PuAgAc₂O₈ in P-1; r²SCAN; minimum Pu–O interatomic distance: 1.86 Å; minimum Ag–O interatomic distance: 1.97 Å; minimum Ac–O interatomic distance: 2.41 Å
Pt₃LaBa₄O₁₂ in C2/m; r²SCAN; minimum Pt–O interatomic distance: 1.97 Å; minimum La–O interatomic distance: 2.32 Å; minimum Ba–O interatomic distance: 2.72 Å
Fe₂FrS₃ in Cmcm; r2SCAN+rVV10; minimum Fe–S interatomic distance: 2.21 Å; minimum Fr–S interatomic distance: 3.64 Å
YCo2B2C in I4/mmm; r²SCAN; minimum B–C interatomic distance: 1.50 Å; minimum Co–B interatomic distance: 2.08 Å; minimum Y–C interatomic distance: 2.47 Å
Pt₅Pd₅Mg₂ in C2/m; r²SCAN; minimum Mg–Pd interatomic distance: 2.70 Å; minimum Mg–Pt interatomic distance: 2.70 Å; minimum Pd–Pt interatomic distance: 2.73 Å; NN Pd–Pd separation: 2.76 Å
ordered MoTe₀.₅Se₁.₅ in P3m1; r2SCAN+rVV10; minimum Mo–Se interatomic distance: 2.53 Å; minimum Mo–Te interatomic distance: 2.70 Å
Mo₅Li₄O₁₇ in P-1; r²SCAN; minimum Mo–O interatomic distance: 1.70 Å; minimum Li–O interatomic distance: 1.95 Å
C₁₂H₁₄CuN₄O₄ in P2₁; r2SCAN+rVV10; minimum C–H interatomic distance: 1.07 Å; minimum C–O interatomic distance: 1.24 Å; minimum C–N interatomic distance: 1.33 Å; minimum Cu–O interatomic distance: 1.95 Å
MnTlBr₂F in P4/mmm; r2SCAN+U+rVV10; minimum Mn–F interatomic distance: 2.01 Å; minimum Mn–Br interatomic distance: 2.73 Å; minimum Tl–Br interatomic distance: 3.39 Å
Pd₄Sc₃Ge₂Si₂ in Immm; r²SCAN; minimum Pd–Si interatomic distance: 2.47 Å; minimum Pd–Ge interatomic distance: 2.50 Å; minimum Sc–Ge interatomic distance: 2.88 Å; minimum Sc–Si interatomic distance: 2.88 Å
GaNb₅Ge₂ in I4/mcm; r²SCAN; NN Ge–Ge separation: 2.54 Å; minimum Nb–Ge interatomic distance: 2.61 Å; minimum Nb–Ga interatomic distance: 2.77 Å
Ba6PdPt2Ag in R3; r²SCAN; minimum Ba–Pt interatomic distance: 3.16 Å; minimum Ba–Pd interatomic distance: 3.18 Å; minimum Ba–Ag interatomic distance: 3.36 Å
ScAu₂FeO₆ in C2/c; r2SCAN+U; minimum Fe–O interatomic distance: 1.94 Å; minimum Au–O interatomic distance: 1.97 Å; minimum Sc–O interatomic distance: 2.02 Å
RuV in Pmma; r²SCAN; minimum V–Ru interatomic distance: 2.49 Å; NN V–V separation: 2.50 Å
Yb3BiRu4O14 in R-3m; r²SCAN; minimum Ru–O interatomic distance: 1.98 Å; minimum Yb–O interatomic distance: 2.18 Å; minimum Bi–O interatomic distance: 2.27 Å
In₂NiSr in Cmcm; r²SCAN; minimum Ni–In interatomic distance: 2.52 Å; minimum Sr–In interatomic distance: 3.46 Å
Pd₄Ba₂As₃P in P-4m2; r²SCAN; minimum Pd–As interatomic distance: 2.51 Å; minimum Pd–P interatomic distance: 2.51 Å; minimum Ba–As interatomic distance: 3.37 Å
Ga₃Pt₄Ba₂Ge in P-4m2; r²SCAN; minimum Pt–Ga interatomic distance: 2.58 Å; minimum Pt–Ge interatomic distance: 2.58 Å; minimum Ba–Pt interatomic distance: 3.40 Å
AlPtZr in Pnma; r²SCAN; minimum Pt–Al interatomic distance: 2.54 Å; minimum Zr–Pt interatomic distance: 2.75 Å
PdRh₅Zr₆ in Immm; r²SCAN; minimum Zr–Rh interatomic distance: 2.75 Å; minimum Zr–Pd interatomic distance: 2.85 Å
Sc₃Y in P6₃/mmc; r²SCAN; NN Sc–Sc separation: 3.29 Å; minimum Y–Sc interatomic distance: 3.38 Å
V₃RuS₆ in P6₃22; r²SCAN; minimum Ru–S interatomic distance: 2.36 Å; minimum V–S interatomic distance: 2.36 Å
PbCdB₂O₆ in R-3; r²SCAN; minimum B–O interatomic distance: 1.38 Å; minimum Pb–O interatomic distance: 2.18 Å; minimum Cd–O interatomic distance: 2.30 Å
InAuTi₂ in P4/mmm; r²SCAN; minimum Ti–Au interatomic distance: 2.84 Å; NN In–In separation: 2.95 Å
HoLiSe₂ in R-3m; r²SCAN; minimum Ho–Se interatomic distance: 2.84 Å; minimum Li–Se interatomic distance: 2.84 Å
K₂Ge₃Cl₈ in C2/m; r2SCAN+rVV10; minimum Ge–Cl interatomic distance: 2.53 Å; minimum K–Cl interatomic distance: 3.07 Å
AlPtNiMn in F-43m; r²SCAN; minimum Mn–Ni interatomic distance: 2.59 Å; minimum Mn–Pt interatomic distance: 2.59 Å; minimum Ni–Al interatomic distance: 2.59 Å
TiNi6In in P-6m2; r²SCAN; NN Ni–Ni separation: 2.45 Å; minimum Ti–Ni interatomic distance: 2.58 Å; minimum Ni–In interatomic distance: 2.59 Å
Cm₂TeI₂ in R-3m; r2SCAN+rVV10; nearest-neighbour distance d(Cm–Te): 3.04 Å; nearest-neighbour distance d(Cm–I): 3.19 Å
Y2NiTiO6 in P21/c; r2SCAN+U; minimum Ti–O interatomic distance: 1.95 Å; minimum Ni–O interatomic distance: 2.06 Å; minimum Y–O interatomic distance: 2.23 Å
Zn₁₅Mg₂Sr₂ in R-3m; r²SCAN; NN Zn–Zn separation: 2.62 Å; NN Mg–Mg separation: 2.78 Å; minimum Sr–Mg interatomic distance: 3.21 Å
Cs3GdV2O8 in P-3m1; r²SCAN; minimum V–O interatomic distance: 1.66 Å; minimum Gd–O interatomic distance: 2.31 Å; minimum Cs–O interatomic distance: 2.92 Å